Simulation summary

Calculations on a shorted capacitor of polar (Pca21) Hf0.5Zr0.5O2 (111) between Ru(0001) electrodes (6 cation planes thick, ordered alloy, hcp Ru strained to fit the film, abrupt single-domain model, polarization counted from cubic fluorite, with Nb in place of the metal of the electrode's first plane at its top interface, polarized away from the top interface) with r2SCAN+rVV10 (remark: not checked against measurements) yield a fraction of the bulk out-of-plane polarization retained at the center of the film of 136 %.
With r2SCAN+rVV10, we obtain for a metal-ferroelectric-metal stack of (111)-oriented Pca2_1 Hf0.5Zr0.5O2 and Rh(111) electrodes at zero bias (6 cation planes thick, ordered alloy, fcc Rh strained to fit the film, abrupt single-domain model, polarization counted from cubic fluorite, with 1/2 F added for each outermost cation at its top interface, polarized toward the top interface) (remark: not checked against measurements; the film became distorted at an interface) a fraction of the bulk out-of-plane polarization retained at the center of the film of 125 %.
Calculations on the Ag(001)/PbTiO3(001)/SrRuO3(001) capacitor, listed top to bottom, with SrO-ended SrRuO3 and tetragonal P4mm PbTiO3, in short circuit (TiO2-ended film 17 cation planes thick, cubic perovskite SrRuO3 and fcc Ag in-plane matched to the film, abrupt single-domain, polarization pointing down) with r2SCAN+rVV10 (remark: not checked against measurements; the top electrode is strained by up to 5.0%; carriers spilled into the film in r2SCAN+rVV10, so barriers and fields reflect a pinned band edge, not the interface) yield a fraction of the bulk out-of-plane polarization retained at the center of the film of 74 %.
With r2SCAN+rVV10, we obtain for a shorted capacitor of tetragonal (P4mm) PbZr0.5Ti0.5O3 (001) between Co-ended CoAl(001) electrodes (16 cation planes thick, ending in (Zr,Ti)O2 below and PbO above, ordered alloy, CsCl-type CoAl strained to fit the film, abrupt single-domain model, polarized toward the top interface) (remark: not checked against measurements) a fraction of the bulk out-of-plane polarization retained at the center of the film of 92 %.
With r2SCAN+rVV10, we obtain for a shorted capacitor of tetragonal (P4mm) PbZr0.5Ti0.5O3 (001) between Ni-ended NiAl(001) electrodes (16 cation planes thick, ending in (Zr,Ti)O2 below and PbO above, ordered alloy, CsCl-type NiAl strained to fit the film, abrupt single-domain model, polarized toward the top interface) (remark: not checked against measurements) a fraction of the bulk out-of-plane polarization retained at the center of the film of 95 %.
Calculations on a polar Pca2_1 Hf0.5Zr0.5O2(001) slab between the (110) faces of two tungsten electrodes shorted together (thickness 8 cation planes, ordered alloy, bcc W electrodes strained onto the film, abrupt single-domain, P with respect to cubic fluorite, top interface with its first electrode layer replaced by Ti, P directed toward the top) with r2SCAN+rVV10 (remark: not checked against measurements; a band edge is near the Fermi level in r2SCAN+rVV10, so carriers may spill into the film) yield a fraction of the bulk out-of-plane polarization retained at the center of the film of 79 %.
Calculations on a shorted parallel-plate capacitor made of (0001)-oriented WZ Al0.86Sc0.14N and (111)-oriented, nitrogen-terminated NbN electrodes (single-domain film 8 cation planes thick, less abundant cation ordered in zigzag chains, NbN in the rock-salt structure strained to match the film) with r2SCAN+rVV10 (remark: not checked against measurements; an electrode reconstructed; an interface reacted) yield a fraction of the bulk out-of-plane polarization retained at the center of the film of 97 %.
Calculations on a polar Pca2_1 Hf0.5Zr0.5O2(001) slab between the (110) faces of two molybdenum electrodes shorted together (8-cation-plane ordered-alloy film, bcc Mo electrodes strained to the film's in-plane lattice, abrupt monodomain model, P referenced to cubic fluorite, top electrode's interfacial plane replaced by Ti, polarization directed away from the top interface) with r2SCAN+rVV10 (remark: not checked against measurements) yield a fraction of the bulk out-of-plane polarization retained at the center of the film of 108 %.
With r2SCAN+rVV10, we obtain for a short-circuited metal-insulator-metal stack (metal: Mo(110), insulator: wurtzite Al0.67Sc0.33N(0001)) (8 cation planes thick, ordered alloy with zigzag chains of the rarer cation, bcc Mo strained to fit the film, abrupt single-domain model, with Al in place of all the outermost cations at its top interface, polarized away from the top interface) (remark: not checked against measurements) a fraction of the bulk out-of-plane polarization retained at the center of the film of 103 %.
With r2SCAN+rVV10, we obtain for a shorted capacitor of polar (Pca21) Hf0.5Zr0.5O2 (111) between Ir(111) electrodes (6 cation planes thick, ordered alloy, fcc Ir strained to fit the film, abrupt single-domain model, polarization counted from cubic fluorite, with 1/2 O removed and 1/2 F added for each outermost cation at its top interface, polarized toward the top interface) (remark: not checked against measurements) a fraction of the bulk out-of-plane polarization retained at the center of the film of 100 %.
With r2SCAN+rVV10, we obtain for a shorted capacitor of polar (Pca21) ZrO2 (001) between Ti-ended TiN(111) electrodes (8 cation planes thick, rock-salt TiN strained to fit the film, abrupt single-domain model, polarization counted from cubic fluorite, with 1/2 O removed and 1/2 F added for each outermost cation at its top interface, polarized away from the top interface) (remark: not checked against measurements; a band edge is near the Fermi level in r2SCAN+rVV10, so carriers may spill into the film) a fraction of the bulk out-of-plane polarization retained at the center of the film of 88 %.
With r2SCAN+rVV10, we obtain for the short-circuited Pd/PbZr0.5Ti0.5O3/Pd heterostructure (tetragonal P4mm film, all layers (001)-oriented) (16 cation planes thick, ending in (Zr,Ti)O2 below and PbO above, ordered alloy, fcc Pd strained to fit the film, single domain, polarized toward the top interface) (remark: not checked against measurements) a fraction of the bulk out-of-plane polarization retained at the center of the film of 102 %.
With r2SCAN+rVV10, we obtain for a ferroelectric o-phase (Pca21) Hf0.5Zr0.5O2 (001) layer between two grounded O-terminated IrO2 (100) contacts (8 cation planes thick, ordered alloy, rutile IrO2 strained to fit the film, abrupt single-domain model, polarization counted from cubic fluorite, with 1 O added for each outermost cation at its top interface, polarized away from the top interface) (remark: not checked against measurements; the film became distorted at an interface) a fraction of the bulk out-of-plane polarization retained at the center of the film of 54 %.
Calculations on the short-circuited Au/KNbO3/Au heterostructure (tetragonal P4mm film, all layers (001)-oriented) (16 cation planes thick, NbO2 bottom and KO top terminations, fcc Au coherently strained to the film, atomically sharp monodomain model, upward polarization (toward the top interface)) with r2SCAN+rVV10 (remark: not checked against measurements; a band edge is near the Fermi level in r2SCAN+rVV10, so carriers may spill into the film) yield a fraction of the bulk out-of-plane polarization retained at the center of the film of 118 %.